formula; symmetry; method; HSE06 electron affinity [eV]; HSE06 ionization potential [eV]
Cr2AlTlO8 (001); C2/m, monoclinic; HSE06, with the vacuum from r2SCAN; 3.82; 7.33
chalcopyrite AlCuS2 (101); -; HSE06, with the vacuum from r2SCAN; 3.17; 6.32